Compound & Case & Theory & Remark & Shortest nonbonded distance from adsorbate In to surface Cl [Å] \\
\hline
InMe3 adsorbed on β-Si3N4(0001) with 6.0 Cl and 6.0 NH per nm² & molecular adsorption, coverage 0.67 nm⁻² & r2SCAN+rVV10 & at best metastable, as a reacted form is lower in r2SCAN+rVV10 & 3.66 \\